Computed values

| Formula | Space group | System | Theory | Remark | Formation energy [eV] |
|---|---|---|---|---|---|
| rhombohedral Al3NO3 | R-3m, No. 166 | neutral missing N atom, relative to the pure elements, supercell of 56 atoms | vdW-DF-cx | doubtful: it includes the strain energy of another functional's geometry | 6.57 |
| trigonal AlWTiC | P-3m1, No. 164 | neutral native C interstitial, relative to the pure elements, supercell of 32 atoms | PBE | doubtful: it includes the strain energy of another functional's geometry | 1.41 |
| cubic AgSe | F-43m, No. 216 | neutral Se antisite on the Ag site, 32-site supercell, μ_Se at the Se-rich limit | PBE | - | 0.07 |
| trigonal Al3Ti3Si2C4 | P3m1, No. 156 | neutral missing Al atom (site 2 of 3), relative to the pure elements, supercell of 48 atoms | PBE | doubtful: it includes the strain energy of another functional's geometry | 3.82 |
| In5NAs4 | Cm | neutral In interstitial, 30-atom cell, from the pure elements | LDA | doubtful: it includes the strain energy of another functional's geometry | -0.66 |
| HfGeO4 | I41/a | neutral Ge-on-Hf antisite, 24-atom cell, from the pure elements | PBEsol | doubtful | 8.02 |
| tetragonal Ni4Pd2PtFe | P4mm, No. 99 | neutral missing Pd atom, relative to the pure elements, supercell of 32 atoms | PBEsol | - | 1.47 |
| trigonal Ti3CN2 | P-3m1, No. 164 | neutral H interstitial defect, relative to the pure elements, supercell of 48 atoms | SevenNet-0 (machine-learned potential) | - | 1.55 |